Relaxed structures from a DFT study of Re on Si's site at the 90° Shockley partial in Si (Fd-3m)

They can include metastable forms and reference structures, such as a clean host or a free molecule. Learned potentials proposed many of the starting structures, and made any amorphous part.

The defect in the dipole's cell (ReSi575, net moment 1 μB), relaxed in r2SCAN:
576
Lattice="18.8602 -18.9094 0.0129 21.0645 18.9094 -0.0214 0 0 15.3992" pbc="T T T"
Si 19.628 -16.153 0.012
Si 21.818 -15.346 0.015
Si 21.732 -12.988 0.011
Si 17.259 -12.23 0.009
Si 23.918 -12.154 0.011
Si 10.541 -9.881 0.012
Si 17.246 -9.859 0.009
Si 23.904 -9.81 0.008
Si 19.477 -9.063 0.009
Si 19.522 -6.7 0.01
Si 26.149 -6.675 0.002
Si 8.259 -5.885 0.008
Si 15.07 -5.905 0.004
Si 21.754 -5.903 0.008
Si 28.363 -5.896 0.024
Si 34.843 -3.694 0.028
Si 15.173 -3.537 0.004
Si 21.87 -3.543 0.009
Si 28.448 -3.541 0.027
Si 3.678 -2.756 0.015
Si 17.449 -2.761 0.006
Si 24.108 -2.744 0.002
Si 17.746 -0.411 0.015
Si 1.07 0.394 0.021
Si 19.988 0.391 -0.003
Si 33.911 2.635 0.042
Si 20.254 2.741 0.007
Si 7.333 2.792 -0.001
Si 13.738 2.893 0.017
Si 22.501 3.542 0.007
Si 29.267 3.452 0.047
Si 15.948 3.602 0.008
Si 29.326 5.843 0.021
Si 16.009 5.937 0.011
Si 22.608 5.901 0.004
Si 31.578 6.619 0.008
Si 18.222 6.699 0.004
Si 24.849 6.683 0.008
Si 18.248 9.042 0.007
Si 24.885 9.049 0.002
Si 11.638 9.065 -0.008
Si 13.844 9.823 0.028
Si 20.453 9.843 -0.002
Si 27.12 9.834 0.013
Si 20.423 12.198 -0.004
Si 27.1 12.209 -0.001
Si 16.033 12.892 0.002
Si 22.63 12.993 -0.008
Si 22.536 15.351 -0.012
Si 30.653 -2.732 0.14
Si 3.339 -0.398 0.075
Si 7.626 0.429 0.069
Si 13.824 12.156 0.064
Si 13.35 0.609 0.264
Si 31.276 -0.436 0.522
Si 11.134 0.615 1.255
Si 11.724 -3.428 1.804
Si 33.333 -0.655 1.779
Si 10.571 2.867 1.759
Si 16.282 -16.168 1.922
Si 18.492 -15.357 1.929
Si 18.403 -13 1.931
Si 25.018 -12.955 1.921
Si 13.88 -12.269 1.935
Si 20.614 -12.203 1.932
Si 13.887 -9.874 1.926
Si 20.592 -9.845 1.931
Si 27.185 -9.812 1.907
Si 16.127 -9.071 1.937
Si 29.402 -9.086 1.927
Si 9.426 -9.049 1.94
Si 22.803 -9.04 1.933
Si 29.402 -6.765 1.934
Si 16.17 -6.693 1.939
Si 22.843 -6.689 1.932
Si 9.436 -6.642 1.927
Si 18.419 -5.912 1.937
Si 25.06 -5.9 1.926
Si 11.688 -5.83 1.867
Si 4.833 -3.532 1.944
Si 18.53 -3.547 1.941
Si 25.165 -3.548 1.927
Si 20.784 -2.755 1.931
Si 14.063 -2.705 1.909
Si 21.057 -0.403 1.918
Si 27.642 -0.411 1.888
Si 23.328 0.391 1.872
Si 37.637 0.379 1.865
Si 23.605 2.741 1.925
Si 4.067 2.763 1.929
Si 16.962 2.752 1.939
Si 19.189 3.537 1.935
Si 25.887 3.503 1.929
Si 6.219 3.611 1.902
Si 12.705 3.729 1.922
Si 32.705 5.79 1.928
Si 19.292 5.891 1.93
Si 25.969 5.876 1.926
Si 12.727 6.037 1.932
Si 14.942 6.737 1.937
Si 21.514 6.693 1.929
Si 8.336 6.774 1.861
Si 28.257 9.034 1.937
Si 14.948 9.064 1.949
Si 21.552 9.053 1.926
Si 17.154 9.825 1.935
Si 23.775 9.847 1.925
Si 17.127 12.162 1.94
Si 23.754 12.212 1.921
Si 19.307 12.987 1.917
Si 25.977 13.012 1.923
Si 19.209 15.342 1.908
Si 21.393 16.142 1.907
Si 21.036 18.495 1.895
Si 31.585 -5.981 2.011
Si 33.765 -2.933 1.955
Si 27.385 -2.77 1.952
Si 7.058 -2.705 1.953
Si 14.533 -0.376 2.011
Si 4.472 0.416 1.993
Si 16.753 0.396 1.964
Si 30.346 2.656 2.019
Si 32.687 3.375 1.959
Si 28.229 6.637 1.965
Si 31.57 -3.647 2.076
Si 6.787 -0.338 2.103
Si 29.858 0.337 2.261
Si 11.235 -0.343 3.463
Si 34.277 0.328 3.723
Si 9.461 3.687 3.693
Si 26.088 -9.062 3.84
Si 12.773 -9.037 3.844
Si 12.795 -6.636 3.823
Si 24.096 -2.755 3.85
Si 10.663 -2.651 3.752
Si 24.316 -0.401 3.829
Si 36.572 -0.426 3.789
Si 1.072 0.399 3.82
Si 26.536 0.374 3.783
Si 33.973 2.691 3.84
Si 13.678 2.782 3.829
Si 36.193 3.524 3.828
Si 22.62 5.901 3.849
Si 9.443 6.013 3.764
Si 24.863 6.689 3.848
Si 24.904 9.064 3.845
Si 20.441 9.835 3.848
Si 20.413 12.192 3.842
Si 27.145 12.257 3.843
Si 22.618 12.987 3.841
Si 22.518 15.343 3.833
Si 18.111 16.137 3.839
Si 19.625 -16.15 3.855
Si 21.815 -15.344 3.861
Si 15.055 -13.019 3.854
Si 21.723 -12.993 3.858
Si 17.278 -12.219 3.857
Si 23.917 -12.192 3.855
Si 10.543 -9.873 3.863
Si 17.26 -9.853 3.857
Si 23.888 -9.848 3.855
Si 19.486 -9.062 3.857
Si 19.528 -6.701 3.857
Si 26.099 -6.734 3.853
Si 28.314 -6.027 3.857
Si 15.059 -5.875 3.863
Si 21.754 -5.903 3.857
Si 8.323 -5.805 3.861
Si 28.345 -3.718 3.866
Si 34.832 -3.64 3.895
Si 15.136 -3.497 3.87
Si 21.867 -3.548 3.854
Si 8.313 -3.389 3.85
Si 3.652 -2.762 3.856
Si 17.432 -2.747 3.868
Si 3.314 -0.404 3.853
Si 17.733 -0.398 3.926
Si 13.433 0.423 3.903
Si 20.008 0.388 3.879
Si 20.267 2.74 3.857
Si 26.973 2.705 3.878
Si 7.287 2.896 3.854
Si 22.513 3.538 3.851
Si 15.894 3.551 3.859
Si 29.342 5.825 3.914
Si 15.984 5.903 3.861
Si 31.595 6.632 3.858
Si 18.203 6.674 3.854
Si 11.635 6.778 3.853
Si 18.238 9.021 3.853
Si 11.633 9.099 3.86
Si 13.848 9.83 3.876
Si 27.143 9.866 3.853
Si 13.832 12.157 3.904
Si 16.025 12.933 3.869
Si 30.481 -2.858 4.03
Si 29.304 3.428 3.973
Si 7.699 0.605 4.118
Si 29.934 -0.602 4.5
Si 9.903 0.608 5.121
Si 27.727 -0.597 5.53
Si 10.437 2.854 5.627
Si 11.714 -3.437 5.738
Si 33.417 -0.439 5.735
Si 37.711 0.394 5.693
Si 8.349 6.753 5.715
Si 21.108 18.507 5.737
Si 16.291 -16.159 5.778
Si 18.498 -15.358 5.786
Si 18.406 -12.999 5.786
Si 25.014 -12.941 5.795
Si 13.933 -12.211 5.78
Si 20.616 -12.207 5.786
Si 20.587 -9.851 5.786
Si 13.914 -9.835 5.769
Si 27.191 -9.822 5.762
Si 16.15 -9.051 5.78
Si 22.796 -9.055 5.781
Si 29.397 -9.056 5.797
Si 9.426 -9.048 5.789
Si 16.186 -6.683 5.778
Si 22.826 -6.708 5.784
Si 29.399 -6.733 5.807
Si 9.434 -6.646 5.784
Si 31.603 -5.991 5.849
Si 18.433 -5.907 5.782
Si 25.038 -5.933 5.779
Si 11.683 -5.835 5.762
Si 25.11 -3.597 5.783
Si 4.818 -3.545 5.772
Si 18.547 -3.548 5.782
Si 27.322 -2.881 5.775
Si 20.801 -2.753 5.784
Si 33.712 -2.803 5.786
Si 7.028 -2.707 5.766
Si 14.024 -2.699 5.818
Si 21.087 -0.404 5.798
Si 4.304 0.408 5.808
Si 16.597 0.401 5.85
Si 23.332 0.4 5.786
Si 16.947 2.744 5.785
Si 4.065 2.773 5.775
Si 23.596 2.752 5.783
Si 19.181 3.527 5.777
Si 25.866 3.53 5.782
Si 32.847 3.504 5.791
Si 6.224 3.632 5.796
Si 12.65 3.585 5.755
Si 12.694 5.932 5.764
Si 19.29 5.883 5.775
Si 25.963 5.896 5.779
Si 32.776 5.877 5.775
Si 14.906 6.701 5.784
Si 21.513 6.686 5.771
Si 28.217 6.673 5.805
Si 14.927 9.043 5.799
Si 21.551 9.046 5.769
Si 28.252 9.056 5.783
Si 17.144 9.798 5.776
Si 23.774 9.838 5.768
Si 17.128 12.136 5.772
Si 23.75 12.202 5.762
Si 19.307 12.979 5.767
Si 25.969 13.001 5.763
Si 19.224 15.336 5.76
Si 21.408 16.144 5.761
Si 31.581 -3.667 5.913
Si 6.518 -0.373 5.874
Si 14.271 -0.338 5.949
Si 30.623 2.679 5.876
Si 31.23 0.373 6.179
Si 9.808 -0.373 7.307
Si 10.41 -2.682 7.594
Si 36.735 -0.42 7.643
Si 26.832 0.337 7.572
Si 34.533 0.371 7.596
Si 9.455 3.679 7.587
Si 9.434 6.004 7.643
Si 19.633 -16.15 7.713
Si 21.82 -15.346 7.716
Si 15.065 -13.001 7.711
Si 21.731 -12.988 7.713
Si 17.286 -12.204 7.714
Si 23.917 -12.156 7.712
Si 10.547 -9.867 7.715
Si 17.262 -9.838 7.712
Si 23.899 -9.814 7.71
Si 12.783 -9.055 7.696
Si 19.489 -9.051 7.712
Si 26.107 -9.028 7.689
Si 12.817 -6.669 7.674
Si 19.529 -6.69 7.714
Si 26.136 -6.688 7.706
Si 8.259 -5.884 7.708
Si 15.075 -5.899 7.705
Si 21.76 -5.898 7.713
Si 28.348 -5.917 7.73
Si 34.823 -3.655 7.671
Si 28.401 -3.57 7.742
Si 8.186 -3.509 7.696
Si 15.177 -3.533 7.705
Si 21.876 -3.539 7.715
Si 3.683 -2.754 7.714
Si 17.454 -2.759 7.708
Si 24.116 -2.746 7.712
Si 17.753 -0.41 7.718
Si 24.496 -0.406 7.657
Si 1.085 0.397 7.722
Si 19.998 0.389 7.705
Si 20.252 2.74 7.705
Si 27.021 2.701 7.666
Si 34.006 2.701 7.716
Si 7.329 2.794 7.698
Si 13.736 2.892 7.716
Si 29.326 3.442 7.73
Si 22.495 3.541 7.701
Si 36.215 3.543 7.698
Si 15.945 3.602 7.706
Si 29.352 5.837 7.712
Si 16.007 5.938 7.707
Si 22.607 5.9 7.7
Si 31.602 6.641 7.698
Si 11.638 6.748 7.685
Si 18.222 6.692 7.7
Si 24.847 6.685 7.7
Si 18.251 9.033 7.697
Si 11.638 9.073 7.696
Si 24.885 9.051 7.697
Si 13.843 9.835 7.729
Si 20.454 9.841 7.694
Si 27.118 9.843 7.703
Si 20.427 12.196 7.689
Si 27.099 12.215 7.694
Si 16.028 12.922 7.682
Si 22.633 12.994 7.689
Si 22.543 15.352 7.684
Si 18.112 16.125 7.68
Si 3.349 -0.396 7.776
Si 7.62 0.429 7.766
Si 13.824 12.171 7.766
Si 30.613 -2.838 7.883
Si 13.347 0.608 7.963
Si 31.137 -0.587 8.383
Si 11.13 0.615 8.953
Si 33.359 -0.645 9.323
Si 11.722 -3.427 9.505
Si 10.57 2.866 9.458
Si 16.314 -16.158 9.633
Si 18.514 -15.348 9.64
Si 18.413 -12.992 9.638
Si 25.02 -12.952 9.623
Si 13.887 -12.26 9.634
Si 20.622 -12.197 9.637
Si 13.89 -9.867 9.628
Si 20.598 -9.84 9.635
Si 27.188 -9.806 9.611
Si 16.131 -9.066 9.639
Si 29.404 -9.075 9.633
Si 9.426 -9.047 9.641
Si 22.809 -9.035 9.637
Si 29.409 -6.751 9.646
Si 16.172 -6.689 9.642
Si 22.849 -6.684 9.638
Si 9.435 -6.64 9.629
Si 18.421 -5.909 9.64
Si 25.067 -5.893 9.634
Si 11.688 -5.828 9.568
Si 4.834 -3.531 9.645
Si 18.533 -3.544 9.644
Si 25.175 -3.541 9.641
Si 33.764 -2.93 9.61
Si 20.789 -2.752 9.637
Si 14.062 -2.705 9.609
Si 21.078 -0.403 9.625
Si 27.693 -0.409 9.631
Si 23.361 0.387 9.585
Si 37.713 0.392 9.593
Si 23.602 2.741 9.611
Si 4.068 2.764 9.631
Si 16.96 2.752 9.636
Si 32.714 3.38 9.629
Si 19.188 3.537 9.633
Si 25.879 3.502 9.594
Si 6.22 3.613 9.604
Si 12.704 3.728 9.621
Si 32.714 5.793 9.62
Si 19.292 5.891 9.628
Si 25.968 5.877 9.612
Si 12.726 6.036 9.631
Si 14.942 6.735 9.634
Si 21.513 6.693 9.626
Si 28.222 6.657 9.632
Si 8.338 6.778 9.564
Si 28.253 9.048 9.624
Si 14.949 9.063 9.644
Si 21.552 9.053 9.623
Si 17.158 9.816 9.619
Si 23.775 9.848 9.621
Si 17.134 12.151 9.605
Si 23.755 12.212 9.619
Si 19.316 12.975 9.614
Si 25.977 13.012 9.622
Si 19.226 15.326 9.598
Si 21.406 16.138 9.607
Si 21.085 18.495 9.616
Si 31.597 -5.98 9.732
Si 27.395 -2.76 9.677
Si 7.058 -2.705 9.654
Si 14.531 -0.376 9.71
Si 4.475 0.417 9.698
Si 16.751 0.397 9.662
Si 30.368 2.654 9.709
Si 31.577 -3.648 9.839
Si 6.788 -0.338 9.804
Si 29.894 0.352 10.133
Si 11.233 -0.343 11.162
Si 34.254 0.272 11.324
Si 9.461 3.685 11.394
Si 12.767 -9.045 11.545
Si 26.106 -9.033 11.543
Si 12.792 -6.641 11.525
Si 34.867 -3.696 11.522
Si 10.661 -2.651 11.453
Si 24.361 -0.399 11.548
Si 36.58 -0.447 11.459
Si 1.094 0.403 11.542
Si 26.602 0.368 11.533
Si 33.965 2.645 11.513
Si 13.679 2.781 11.527
Si 22.514 3.539 11.543
Si 36.187 3.506 11.526
Si 22.619 5.902 11.545
Si 9.443 6.011 11.464
Si 31.579 6.613 11.547
Si 24.862 6.689 11.539
Si 18.237 9.024 11.548
Si 24.903 9.064 11.541
Si 20.443 9.831 11.549
Si 27.141 9.867 11.549
Si 20.415 12.187 11.543
Si 27.143 12.257 11.543
Si 16.042 12.889 11.538
Si 22.62 12.983 11.542
Si 22.521 15.339 11.535
Si 18.13 16.121 11.524
Si 19.637 -16.147 11.565
Si 21.825 -15.338 11.568
Si 15.038 -13.036 11.555
Si 21.732 -12.984 11.561
Si 17.267 -12.228 11.561
Si 23.927 -12.178 11.558
Si 10.54 -9.885 11.565
Si 17.255 -9.861 11.559
Si 23.904 -9.83 11.557
Si 19.483 -9.064 11.559
Si 19.528 -6.703 11.559
Si 26.135 -6.694 11.557
Si 28.353 -5.954 11.567
Si 15.054 -5.878 11.564
Si 21.756 -5.901 11.56
Si 8.322 -5.805 11.562
Si 28.431 -3.623 11.59
Si 15.133 -3.499 11.57
Si 21.871 -3.546 11.559
Si 8.312 -3.389 11.552
Si 3.655 -2.765 11.56
Si 17.428 -2.748 11.568
Si 24.103 -2.749 11.559
Si 3.328 -0.405 11.567
Si 17.73 -0.398 11.623
Si 13.431 0.423 11.601
Si 20.006 0.39 11.575
Si 20.267 2.742 11.555
Si 26.93 2.717 11.551
Si 7.288 2.895 11.555
Si 29.22 3.492 11.583
Si 15.896 3.55 11.557
Si 15.986 5.902 11.559
Si 29.311 5.868 11.585
Si 18.204 6.676 11.552
Si 11.636 6.774 11.552
Si 11.634 9.094 11.56
Si 13.852 9.814 11.578
Si 13.841 12.136 11.609
Si 30.554 -2.673 11.779
Si 7.7 0.604 11.821
Si 30.276 -0.297 12.499
Si 9.904 0.607 12.822
Si 33.439 -0.742 13.268
Si 27.885 -0.518 13.289
Si 10.439 2.852 13.326
Si 11.713 -3.438 13.438
Si 37.678 0.382 13.381
Si 8.35 6.753 13.414
Si 21.09 18.502 13.437
Si 16.279 -16.173 13.473
Si 18.49 -15.363 13.488
Si 18.401 -13.004 13.487
Si 25.017 -12.94 13.495
Si 13.875 -12.279 13.478
Si 20.613 -12.206 13.487
Si 13.882 -9.88 13.467
Si 20.591 -9.848 13.485
Si 27.193 -9.822 13.461
Si 9.422 -9.053 13.488
Si 16.126 -9.08 13.48
Si 29.397 -9.06 13.494
Si 22.802 -9.045 13.48
Si 16.172 -6.704 13.478
Si 22.842 -6.695 13.484
Si 29.4 -6.737 13.506
Si 9.433 -6.65 13.483
Si 31.603 -6.007 13.548
Si 18.421 -5.919 13.481
Si 25.057 -5.905 13.479
Si 11.681 -5.837 13.462
Si 18.538 -3.556 13.481
Si 25.153 -3.562 13.484
Si 4.818 -3.55 13.476
Si 33.781 -3.016 13.463
Si 20.792 -2.757 13.482
Si 27.368 -2.803 13.483
Si 7.027 -2.708 13.468
Si 14.022 -2.7 13.518
Si 21.078 -0.406 13.492
Si 4.312 0.409 13.518
Si 16.593 0.402 13.547
Si 23.32 0.4 13.476
Si 30.333 2.625 13.478
Si 16.949 2.746 13.485
Si 4.071 2.774 13.479
Si 23.587 2.753 13.48
Si 32.766 3.351 13.463
Si 19.185 3.531 13.477
Si 25.853 3.538 13.478
Si 6.228 3.633 13.498
Si 12.652 3.583 13.454
Si 32.693 5.783 13.48
Si 12.696 5.929 13.463
Si 19.29 5.889 13.477
Si 25.953 5.902 13.477
Si 14.909 6.693 13.485
Si 21.515 6.685 13.472
Si 28.204 6.679 13.503
Si 14.932 9.033 13.501
Si 21.551 9.045 13.472
Si 28.246 9.06 13.484
Si 17.146 9.797 13.477
Si 23.775 9.835 13.469
Si 17.13 12.134 13.472
Si 23.749 12.199 13.465
Si 19.309 12.974 13.468
Si 25.969 12.996 13.467
Si 19.22 15.33 13.461
Si 21.404 16.141 13.461
Si 31.579 -3.684 13.606
Si 6.523 -0.374 13.58
Si 14.269 -0.337 13.647
Re 31.93 0.898 13.951
Si 9.812 -0.374 15.008
Si 26.79 0.344 15.25
Si 10.41 -2.683 15.294
Si 24.468 -0.402 15.349
Si 36.618 -0.418 15.291
Si 34.322 0.284 15.308
Si 9.458 3.678 15.286
Si 9.435 6.001 15.341
Si 15.027 -13.042 15.405
Si 12.776 -9.068 15.394
Si 26.112 -9.02 15.385
Si 12.813 -6.678 15.371
Si 8.186 -3.51 15.395
Si 26.977 2.705 15.38
Si 36.158 3.492 15.38
Si 11.639 6.742 15.383
Si 18.105 16.135 15.375
